Computed values

[ωB97M-V/SMD//B3LYP-D4] first intermediate in the aqueous cleavage of the Si-N bond of Si(NH2)3-NH2 (a cluster model of silicon nitride) by HF2⁻ with NH4⁺, 3 further explicit waters, etchant at 1 mol/L, its parts already together, associative path; at this point: adduct: WBI of the Si–N bond to the leaving group = 0.74, intrinsic atomic orbital partial charge on the central silicon atom = 1.77 e, partial charge on the leaving nitrogen from intrinsic atomic orbital analysis = -1.01 e, Wiberg bond index (WBI) for the new Si-F bond = 0.48
[ωB97M-V/SMD//B3LYP-D4] second transition state in the aqueous cleavage of the Si-N bond of SiF3-NHSiH3 (a cluster model of silicon nitride) by acid hydrolysis with H3O⁺, 3 further explicit waters, etchant at 1 mol/L, associative path; at this point: 2 H transfers: WBI of the Si–N bond to the leaving group = 0.65, intrinsic atomic orbital partial charge on the central silicon atom = 2.02 e, partial charge on the leaving nitrogen from intrinsic atomic orbital analysis = -1.09 e
[ωB97M-V/SMD//B3LYP-D4] the second transition state in the aqueous cleavage of the Si-N bond of Si(NH2)2F-NHSiH3 (a cluster model of silicon nitride) by water, 6 further explicit waters, in pure water, associative path; at this point: H transfer: WBI of the Si–N bond to the leaving group = 0.78, intrinsic atomic orbital partial charge on the central silicon atom = 1.81 e, partial charge on the leaving nitrogen from intrinsic atomic orbital analysis = -1.18 e
[ωB97M-V/SMD//B3LYP-D4] fourth intermediate in the aqueous cleavage of the Si-N bond of Si(SiH3)(NH2)2-NHSiH3 (a cluster model of silicon-rich nitride) by water (helped by H3PO4), 3 further explicit waters, etchant at 1 mol/L, associative path; at this point: adduct: WBI of the Si–N bond to the leaving group = 0.44, intrinsic atomic orbital partial charge on the central silicon atom = 1.35 e, partial charge on the leaving nitrogen from intrinsic atomic orbital analysis = -0.95 e, Wiberg bond index (WBI) for the new Si-O bond = 0.71
[ωB97M-V/SMD//B3LYP-D4] third transition state for Si–N bond cleavage by aqueous OH⁻ in the silicon nitride cluster model Si(NHSiH3)2F-NHSiH3, 3 further explicit waters, etchant at 1 mol/L, associative path; at this point: Si-N breaks and H transfer: WBI of the Si–N bond to the leaving group = 0.31, intrinsic atomic orbital partial charge on the central silicon atom = 1.78 e, partial charge on the leaving nitrogen from intrinsic atomic orbital analysis = -0.96 e
[ωB97M-V/SMD//B3LYP-D4] the third intermediate in the aqueous cleavage of the Si-N bond of Si(NH2)2-NH in the ring Si(NH2)2NH(SiH2NH) (a cluster model of silicon nitride) by water (helped by H3PO4), 3 further explicit waters, etchant at 1 mol/L, associative path; at this point: adduct: WBI of the Si–N bond to the leaving group = 0.42, intrinsic atomic orbital partial charge on the central silicon atom = 1.76 e, partial charge on the leaving nitrogen from intrinsic atomic orbital analysis = -0.96 e, Wiberg bond index (WBI) for the new Si-O bond = 0.75
[ωB97M-V/SMD//B3LYP-D4] seventh transition state in the aqueous cleavage of the Si-N bond of Si(NH2)2F-N(SiH3)2 (a cluster model of silicon nitride) by water, 3 further explicit waters, in pure water, associative path; at this point: Si-N breaks: WBI of the Si–N bond to the leaving group = 0.20, intrinsic atomic orbital partial charge on the central silicon atom = 1.81 e, partial charge on the leaving nitrogen from intrinsic atomic orbital analysis = -1.12 e
[ωB97M-V/SMD//B3LYP-D4] second TS of Si-N bond scission by the OH⁻ ion in aqueous solution (Si(OH)2F-NHSiH3 cluster model of silicon nitride), 3 further explicit waters, etchant at 1 mol/L, associative path; at this point: H transfer: WBI of the Si–N bond to the leaving group = 0.49, intrinsic atomic orbital partial charge on the central silicon atom = 1.88 e, partial charge on the leaving nitrogen from intrinsic atomic orbital analysis = -1.05 e
[ωB97M-V/SMD//B3LYP-D4] the first transition state in the aqueous cleavage of the Si-N bond of Si(NH2)3-NH2 (a cluster model of silicon nitride) by H2O2 (keeping its O-O bond), 3 further explicit waters, etchant at 1 mol/L, associative path; at this point: Si-O forms: WBI of the Si–N bond to the leaving group = 0.52, intrinsic atomic orbital partial charge on the central silicon atom = 1.74 e, partial charge on the leaving nitrogen from intrinsic atomic orbital analysis = -0.79 e, Si-O Wiberg bond order (forming bond) = 0.15
[ωB97M-V/SMD//B3LYP-D4] the first intermediate in the aqueous cleavage of the Si-N bond of Si(NHSiH3)(NH2)2-NHSiH3 (a cluster model of silicon nitride) by HF with H3O⁺, 3 further explicit waters, etchant at 1 mol/L, its parts already together, associative path; at this point: adduct: WBI of the Si–N bond to the leaving group = 0.81, intrinsic atomic orbital partial charge on the central silicon atom = 1.78 e, partial charge on the leaving nitrogen from intrinsic atomic orbital analysis = -1.17 e, Wiberg bond index (WBI) for the new Si-F bond = 0.47
[ωB97M-V/SMD//B3LYP-D4] second transition state in the aqueous cleavage of the Si-N bond of Si(OPO(OH)2)(OH)2-NHSiH3 (a cluster model of nitride in phosphoric acid) by H3PO4, 3 further explicit waters, etchant at 1 mol/L, associative path; at this point: Si-N breaks: WBI of the Si–N bond to the leaving group = 0.16, intrinsic atomic orbital partial charge on the central silicon atom = 1.91 e, partial charge on the leaving nitrogen from intrinsic atomic orbital analysis = -0.99 e
[ωB97M-V/SMD//B3LYP-D4] the first transition state in the aqueous cleavage of the Si-N bond of Si(NH2)3-NH2 (a cluster model of silicon nitride) by HF, 3 further explicit waters, etchant at 1 mol/L, associative path; at this point: Si-F forms: WBI of the Si–N bond to the leaving group = 0.50, intrinsic atomic orbital partial charge on the central silicon atom = 1.75 e, partial charge on the leaving nitrogen from intrinsic atomic orbital analysis = -0.77 e, Si-F Wiberg bond order (forming bond) = 0.17
[ωB97M-V/SMD//B3LYP-D4] second transition state in the aqueous cleavage of the Si-N bond of SiF3-NHSiH3 (a cluster model of silicon nitride) by water (helped by H2PO4⁻), 3 further explicit waters, etchant at 1 mol/L, associative path; at this point: H transfer: WBI of the Si–N bond to the leaving group = 0.62, intrinsic atomic orbital partial charge on the central silicon atom = 1.98 e, partial charge on the leaving nitrogen from intrinsic atomic orbital analysis = -1.08 e
[ωB97M-V/SMD//B3LYP-D4] first-formed intermediate of the etch step in which aqueous OH⁻ breaks the Si-N linkage of the silicon nitride model compound Si(OH)3-NHSiH3, 3 further explicit waters, etchant at 1 mol/L, associative path; at this point: adduct: WBI of the Si–N bond to the leaving group = 0.72, intrinsic atomic orbital partial charge on the central silicon atom = 1.82 e, partial charge on the leaving nitrogen from intrinsic atomic orbital analysis = -1.19 e
[ωB97M-V/SMD//B3LYP-D4] the first intermediate in the aqueous cleavage of the Si-N bond of Si(OH)3-NHSiH3 (a cluster model of silicon nitride) by F⁻, 1 further explicit water, etchant at 1 mol/L, associative path; at this point: adduct: WBI of the Si–N bond to the leaving group = 0.72, intrinsic atomic orbital partial charge on the central silicon atom = 1.86 e, partial charge on the leaving nitrogen from intrinsic atomic orbital analysis = -1.19 e, Wiberg bond index (WBI) for the new Si-F bond = 0.42
[ωB97M-V/SMD//B3LYP-D4] transition state of the first step of aqueous silicon–nitrogen bond cleavage by NH2O⁻ in the silicon nitride model compound SiF3–NHSiH3, 3 further explicit waters, etchant at 1 mol/L, associative path; at this point: Si-N forms and H transfer: WBI of the Si–N bond to the leaving group = 0.97, intrinsic atomic orbital partial charge on the central silicon atom = 1.94 e, partial charge on the leaving nitrogen from intrinsic atomic orbital analysis = -1.38 e, Si-N Wiberg bond order (forming bond) = 0.20
[ωB97M-V/SMD//B3LYP-D4] the second intermediate in the aqueous cleavage of the Si-N bond of Si(NH2)3-NHSi(OH)3 (a cluster model of silicon nitride) by HF, 3 further explicit waters, etchant at 1 mol/L, associative path; at this point: adduct: WBI of the Si–N bond to the leaving group = 0.52, intrinsic atomic orbital partial charge on the central silicon atom = 1.78 e, partial charge on the leaving nitrogen from intrinsic atomic orbital analysis = -0.97 e, Wiberg bond index (WBI) for the new Si-F bond = 0.50
[ωB97M-V/SMD//B3LYP-D4] third transition state for Si–N bond cleavage by aqueous HF2⁻ in the silicon nitride cluster model Si(NH2)2F-NHSiH3, 2 further explicit waters, etchant at 1 mol/L, associative path; at this point: Si-F forms: WBI of the Si–N bond to the leaving group = 0.67, intrinsic atomic orbital partial charge on the central silicon atom = 1.86 e, partial charge on the leaving nitrogen from intrinsic atomic orbital analysis = -1.21 e, Si-F Wiberg bond order (forming bond) = 0.17
[ωB97M-V/SMD//B3LYP-D4] first intermediate in the aqueous cleavage of the Si-N bond of Si(NH2)3-NHSi(OH)3 (a cluster model of silicon nitride) by F⁻, 3 further explicit waters, etchant at 1 mol/L, associative path; at this point: adduct: WBI of the Si–N bond to the leaving group = 0.69, intrinsic atomic orbital partial charge on the central silicon atom = 1.73 e, partial charge on the leaving nitrogen from intrinsic atomic orbital analysis = -1.20 e, Wiberg bond index (WBI) for the new Si-F bond = 0.40
[ωB97M-V/SMD//B3LYP-D4] the first transition state in the aqueous cleavage of the Si-N bond of Si(OSiH3)2(OH)-NHSiH3 (a cluster model of silicon oxynitride) by HF2⁻, 3 further explicit waters, etchant at 1 mol/L, associative path; at this point: Si-F forms: WBI of the Si–N bond to the leaving group = 0.67, intrinsic atomic orbital partial charge on the central silicon atom = 1.86 e, partial charge on the leaving nitrogen from intrinsic atomic orbital analysis = -1.11 e, Si-F Wiberg bond order (forming bond) = 0.17
[ωB97M-V/SMD//B3LYP-D4] the third transition state in the aqueous cleavage of the Si-N bond of Si(OH)2F-NHSiH3 (a cluster model of silicon nitride) by water, 3 further explicit waters, in pure water, associative path; at this point: H transfer: WBI of the Si–N bond to the leaving group = 0.60, intrinsic atomic orbital partial charge on the central silicon atom = 1.88 e, partial charge on the leaving nitrogen from intrinsic atomic orbital analysis = -1.10 e
[ωB97M-V/SMD//B3LYP-D4] second transition state in the aqueous cleavage of the Si-N bond of Si(OH)2-NH in the ring Si(OH)2NH(SiH2NH)3 (a cluster model of silicon nitride) by HF2⁻, 3 further explicit waters, etchant at 1 mol/L, associative path; at this point: 2 H transfers: WBI of the Si–N bond to the leaving group = 0.77, intrinsic atomic orbital partial charge on the central silicon atom = 1.83 e, partial charge on the leaving nitrogen from intrinsic atomic orbital analysis = -1.18 e
[ωB97M-V/SMD//B3LYP-D4] first transition state in the aqueous cleavage of the Si-N bond of Si(OH)3-N(SiH3)2 (a cluster model of silicon nitride) by two HF, 3 further explicit waters, etchant at 1 mol/L, its parts already together, associative path; at this point: Si-F forms: WBI of the Si–N bond to the leaving group = 0.73, intrinsic atomic orbital partial charge on the central silicon atom = 1.87 e, partial charge on the leaving nitrogen from intrinsic atomic orbital analysis = -1.34 e, Si-F Wiberg bond order (forming bond) = 0.18
[ωB97M-V/SMD//B3LYP-D4] first transition state in the aqueous cleavage of the Si-N bond of Si(NH2)3-N(SiH3)2 (a cluster model of silicon nitride) by HO2⁻ (keeping its O-O bond), 3 further explicit waters, etchant at 1 mol/L, associative path; at this point: Si-O forms: WBI of the Si–N bond to the leaving group = 0.63, intrinsic atomic orbital partial charge on the central silicon atom = 1.70 e, partial charge on the leaving nitrogen from intrinsic atomic orbital analysis = -1.33 e, Si-O Wiberg bond order (forming bond) = 0.20
[ωB97M-V/SMD//B3LYP-D4] second TS of Si-N bond scission by HF in aqueous solution (Si(NH2)2F-NHSiH3 cluster model of silicon nitride), 4 further explicit waters, etchant at 1 mol/L, associative path; at this point: Si-O forms: WBI of the Si–N bond to the leaving group = 0.69, intrinsic atomic orbital partial charge on the central silicon atom = 1.84 e, partial charge on the leaving nitrogen from intrinsic atomic orbital analysis = -1.21 e, Si-O Wiberg bond order (forming bond) = 0.20
[ωB97M-V/SMD//B3LYP-D4] the first intermediate in the aqueous cleavage of the Si-N bond of Si(NH2)2-NH in the ring Si(NH2)2NH(SiH2NH) (a cluster model of silicon nitride) by HF2⁻, 3 further explicit waters, etchant at 1 mol/L, associative path; at this point: adduct: WBI of the Si–N bond to the leaving group = 0.72, intrinsic atomic orbital partial charge on the central silicon atom = 1.77 e, partial charge on the leaving nitrogen from intrinsic atomic orbital analysis = -1.20 e, Wiberg bond index (WBI) for the new Si-F bond = 0.48
[ωB97M-V/SMD//B3LYP-D4] first transition state in the aqueous cleavage of the Si-N bond of SiF-NH at a corner of the cage Si4(NH)6, whose other corners bear H (a cluster model of silicon nitride) by HF, 3 further explicit waters, etchant at 1 mol/L, associative path; at this point: Si-F forms: WBI of the Si–N bond to the leaving group = 0.76, intrinsic atomic orbital partial charge on the central silicon atom = 1.84 e, partial charge on the leaving nitrogen from intrinsic atomic orbital analysis = -1.21 e, Si-F Wiberg bond order (forming bond) = 0.16
[ωB97M-V/SMD//B3LYP-D4] second TS of Si-N bond scission by the HF2⁻ ion in aqueous solution (Si(NH2)3-NHSiH3 cluster model of silicon nitride), 3 further explicit waters, etchant at 1 mol/L, associative path; at this point: H transfer: WBI of the Si–N bond to the leaving group = 0.55, intrinsic atomic orbital partial charge on the central silicon atom = 1.76 e, partial charge on the leaving nitrogen from intrinsic atomic orbital analysis = -1.04 e
[ωB97M-V/SMD//B3LYP-D4] first transition state in the aqueous cleavage of the Si-N bond of Si(NH2)2-NH in the ring Si(NH2)2NH(SiH2NH) (a cluster model of silicon nitride) by HF with H3O⁺, 3 further explicit waters, etchant at 1 mol/L, its parts already together, associative path; at this point: Si-F forms and H transfer: WBI of the Si–N bond to the leaving group = 0.75, intrinsic atomic orbital partial charge on the central silicon atom = 1.75 e, partial charge on the leaving nitrogen from intrinsic atomic orbital analysis = -1.17 e, Si-F Wiberg bond order (forming bond) = 0.13
[ωB97M-V/SMD//B3LYP-D4] silicon nitride cluster model Si(OH)2F-NHSiH3 at the first transition state of its H3PO4-facilitated Si–N hydrolysis in water, 3 further explicit waters, etchant at 1 mol/L, associative path; at this point: Si-O forms: WBI of the Si–N bond to the leaving group = 0.80, intrinsic atomic orbital partial charge on the central silicon atom = 1.91 e, partial charge on the leaving nitrogen from intrinsic atomic orbital analysis = -1.20 e, Si-O Wiberg bond order (forming bond) = 0.18
[ωB97M-V/SMD//B3LYP-D4] fifth transition state in the aqueous cleavage of the Si-N bond of Si(NH2)2F-NHSiH3 (a cluster model of silicon nitride) by F⁻, 4 further explicit waters, etchant at 1 mol/L, associative path; at this point: Si-N breaks: WBI of the Si–N bond to the leaving group = 0.13, intrinsic atomic orbital partial charge on the central silicon atom = 1.88 e, partial charge on the leaving nitrogen from intrinsic atomic orbital analysis = -0.99 e
[ωB97M-V/SMD//B3LYP-D4] transition state of the first step of aqueous silicon–nitrogen bond cleavage by OH⁻ in the silicon nitride model compound Si(NH2)2F–NHSiH3, 1 further explicit water, etchant at 1 mol/L, associative path; at this point: Si-O forms: WBI of the Si–N bond to the leaving group = 0.75, intrinsic atomic orbital partial charge on the central silicon atom = 1.82 e, partial charge on the leaving nitrogen from intrinsic atomic orbital analysis = -1.20 e, Si-O Wiberg bond order (forming bond) = 0.13